Calculated properties

Crystal	Space group	Case	Method	Remark	Result
transition state of the gas-phase oxidative addition Rh(C2H4)2(acac) + HCl → RhH(C2H4)2(acac)Cl	-	singlet path; acac: acetylacetonate	ωB97X-D3(BJ)	-	breaking Cl–H bond length 1.67 Å; Cl-H Mayer bond order (breaking bond) 0.39; forming Rh–Cl bond length 2.47 Å; forming-bond Rh-Cl Mayer BO 0.58; forming Rh–H bond length 1.59 Å; forming-bond Rh-H Mayer BO 0.54
alpha-quartz silicon dioxide	P3₂21	substitutional germanium on the silicon site complexed with an oxygen self-interstitial, charge -2, atom: Si with 5 O at 1.67 to 1.78 Å, 1.6 Å from the defect	HSE06 ΔSCF on r2SCAN geometries	such values missed their lab check; the frozen core may make Si's shifts 10 to 20% too large	change in silicon 2p binding energy from its perfect-crystal value -3.10 eV
one Fe adatom on defective free-standing monolayer 1T-PtSe₂ (one Pt vacancy)	-	-	rev-vdW-DF2 on r2SCAN+rVV10 geometries	not checked against measurements; may not be converged; the atom pulls one of the sheet's from its place; leaving the opening costs more	activation energy for passing through the sheet from above, starting from the landing site 3.92 eV; through-layer migration barrier for an atom landing on the lower face, relative to its landing site 0.64 eV
one Pt atom on free-standing pristine monolayer GaS	-	-	r2SCAN+rVV10	not checked against measurements	out-of-plane migration barrier through the layer, starting at the deepest site 2.62 eV
gaseous WOS	-	name: oxosulfidotungsten	ωB97M-V//ωB97X-D3(BJ)	not checked against measurements; a ground state's spin is unsure; spin-contaminated	ionisation energy (vertical) 8.46 eV; IE_ad 8.39 eV; vertical first electron affinity 2.24 eV; adiabatic EA 2.36 eV
Au	Fm-3m	Ge on Au's site at the intrinsic stacking fault on (111)	PBEsol on rescaled r2SCAN geometries (VASP)	not checked against measurements	E_seg at the site nearest the fault plane, negative for binding -0.079 eV
molybdenum (Mo)	Im3̄m	He trapped at a vacancy, He coordination: 14 Mo, includes vacancy creation, reference state: gaseous He	PBEsol on rescaled r2SCAN geometries	not checked against measurements	E_sol (no ZPE) 4.59 eV; solution energy including r2SCAN zero-point energy 4.66 eV
Zr–O bond cleavage in Zr(OH)₃-OZr(OH)₃ (a cluster model of ZrO₂) by H₂O₂ in aqueous solution with the reagent's O–O bond left intact	-	3 additional explicit waters, etchant concentration 1 mol L⁻¹, via initial coordination of the entering ligand to the metal, not the lowest route located	ωB97M-V/C-PCM//B3LYP-D4	this method missed its lab check; the metal has fewer neighbors than in many solids, so may react far more easily than its film; the metal may hold too few waters; ωB97M-V's barriers on metals are below measured ones; forms with a further bridge, which can be much lower, were left out	Δ‡G at 25 °C (greatest increase from the reactants or any preceding local minimum) 80.7 kJ/mol
Ir on Ru's site in amorphous Ru72B28	-	mean over sites	PBEsol on r2SCAN geometries	not checked against measurements; a learned potential made the glass; sites were chosen for an easy hop of the host's atom	solute–vacancy binding energy for an adjacent Ru vacancy (positive = attraction) 0.08 eV; Em into a neighbouring V_Ru 0.76 eV
layered hexagonal (held flat) Al0.83Sc0.17N with In on 12.5% of the cation sites	-	stress-free, one quasi-random Al34Sc8In6N48 cell	DFT-PBEsol	not checked against measurements	lattice constant a 3.419 Å; unit-cell edge c 4.327 Å
wurtzite-type AlN containing 2.08 at.% substitutional phosphorus on an anion basis	-	no applied stress or strain, Al₄₈PN₄₇ cell, mono-domain	r2SCAN+rVV10	-	clamped-ion piezoelectric constant e33 -0.43 C/m²; e33^int 1.94 C/m²; clamped-ion elastic stiffness C33 464 GPa
bare Ru(0001)	-	reaction [C4H11O3P]* + Ru(chd)(CO)3 → [C4H11O3P]Ru(chd)(CO)2* + CO (Ru(chd)(CO)3 = tricarbonyl(1,3-cyclohexadiene)ruthenium) at a full inhibitor layer of butylphosphonic acid (bound by BuPO3H2 → PC4H10O3* + ½ H2; 5.7 per nm²), 1.57 nm² cell, gas at 10 Pa	transition-state theory on optB88-vdW//r2SCAN+rVV10	not checked against measurements; from a constrained structure, not a true saddle; the reference layer relaxed to a lower form; with estimated vibrations	decadic logarithm of the rate coefficient in s⁻¹ for reaction out of the adsorbed state at 250 °C -64.3
gaseous LaCl3(OH2)⁺	-	doublet, cation of: aquatrichlorolanthanum	ωB97X-D3(BJ)	-	shortest La–Cl bond length (central atom to ligand) 2.524 Å; max. central atom-ligand distance d(La-Cl) 2.690 Å; d(La–O) 2.549 Å; smallest ∠(Cl–La–Cl) 58 degrees; largest angle subtended at La by two Cl atoms 120 degrees; smallest chlorine–lanthanum–oxygen angle 105 degrees
polar Pca2_1 Hf₀.₅Zr₀.₅O₂(001) slab between the (110) faces of two molybdenum electrodes shorted together	-	8-cation-plane ordered alloy film, Mo (bcc) strained to match, abrupt contacts, up-polarized single-domain state, P vs. cubic fluorite, top contact with 1/2 added O per terminal cation	PBEsol on r2SCAN+rVV10 geometries	not checked against measurements; includes any change in the interface's reconstruction	uncorrected change in energy on oxygen uptake by the stoichiometric interface, with O₂ at 0 K as reference -4.21 eV per O added
elementary step *Al(N(CH₃)₂)2Cl → *Al(N(CH₃)₂)Cl + *N(CH₃)₂ over the Al–Ni-terminated NiAl (110) facet	-	-	rev-vdW-DF2	this method puts whole depositions too far uphill	ΔE_rxn (species adsorbed separately) 0.58 eV
heavily doped SiGe (F-43m) with 3.7% substitution of Ge by Bi ([Bi] = 8.7×10²⁰ cm⁻³)	-	chemically ordered alloy, periodic neutral impurities, r2SCAN lattice of the undoped host, spin-orbit coupling neglected	HSE06 on r2SCAN geometries	not checked against measurements	ΔE_VBM (doped minus undoped, host cores aligned) -0.026 eV; spectral weight retained by the valence band edge 99 %; VBM weight on Bi 3.4 %; ΔE_CBM (doped minus undoped, host cores aligned) -0.109 eV; band-unfolding weight of the CBM state 94 %; percentage contribution of bismuth to the conduction band minimum (CBM) 5.5 %